[RPA@r2SCAN] NbW3 (Pm-3n, cubic): E_form = 0.21 eV atom⁻¹
[DFT-PBEsol] LiNbO3-type ZnPbO3: E_form = -1.11 eV atom⁻¹
[DFT-HSE06] AuAgCu2 (P4/mmm, tetragonal): E_form = -0.02 eV atom⁻¹
[DFT-HSE06] TiNiCuAl (P-6m2, hexagonal): E_form = -0.40 eV atom⁻¹
[rVV10] ScIn3Se4Te2 (Cm, monoclinic): E_form = -0.65 eV atom⁻¹
[DFT-r2SCAN] BaMoF6 (R-3, rhombohedral) (remark: doubtful: the run may have ended in a false, metastable or unconverged electronic or spin state): E_form = -3.25 eV atom⁻¹
[rSCAN] SrSc2HfO6 (P-3m1, trigonal) (remark: doubtful: it includes the strain energy of another functional's geometry): E_form = -3.60 eV atom⁻¹
[DFT-r2SCAN] LiAgSO4 (I-4, tetragonal): E_form = -1.50 eV atom⁻¹